At the PBEsol level, the band of the Ge-H stretch of GeH2 bonded to two Si (the lower in wavenumber of 2 such; one mode per cell) at the reacting site before the step H* + H* → H2(g) (with both atoms from the first of two neighbouring top atoms that aren't dimerised (SiH-H and GeH-H); each site atom also has an outer H) on Si(001)-2x1 with a chemisorbed H layer (2.4 nm² per periodic cell) (remark: not checked against measurements) shows an infrared intensity (per cell, field normal to the surface) of 7.1 km/mol. According to r2SCAN+rVV10, the band of the O-H stretch of weakly hydrogen-bonded OH bonded to Hf and Si (one mode per cell) at the reacting site after the step O-HfCl3* + H2S → O-HfCl2(SH)* + HCl (earlier: HfCl4 binds at O-H and loses Cl as HCl) on α-cristobalite SiO2(101) surface with 4.9 single silanol groups per nm² (1.6 nm² per periodic cell) (remark: not checked against measurements; the product may have lower forms) has an infrared intensity (per cell, field normal to the surface) of 0.1 km/mol.